DFT results

compound & space group & case & functional & net spin moment [Bohr magnetons per atom] \\
\hline
Mo3SSe3Te2 & P3m1, no. 156 & same cell size and shape as Zr3SSe3Te2 & HSE06 & 0.19 \\
V3Ti2CN4 & P-6m2, no. 187 & - & PBEsol+SOC & 0.09 \\
Ni5Si & Cmmm & - & HSE06 & 0.56 \\
CuCo2Hf & P4/mmm, no. 123 & same cell size and shape as HfRh2Cu & r2SCAN+SOC & 0.23 \\